Computed values

* Y4RuPt3 (P4/mmm), (110) surface, 12.1 Å film: r²SCAN surface energy σ 1.32 J/m²
* Mo₃RuCo₂Si₃ (molybdenum ruthenium cobalt silicide) (P3m1), (112̄0) surface plane, 5.9-Å-thick slab: GGA-PBEsol surface energy σ 2.42 J/m²
* Sc₆N₅ (scandium nitride) (C2/m), (110) surface plane, 13.6-Å-thick slab: MACE-MPA-0 (machine-learned potential) surface energy σ 1.66 J/m²
* calcium tungstate (P2/c), (010) surface plane, 17.3-Å-thick slab: r²SCAN surface energy σ 0.40 J/m²